DFT results

When Ca₂Zn₂As₃ (space group C2/m) (elements: metals) is calculated with DFT (r2SCAN) (remark: another defect is cheaper), the energy of the cheapest swap of two unlike atoms is 2.11 eV.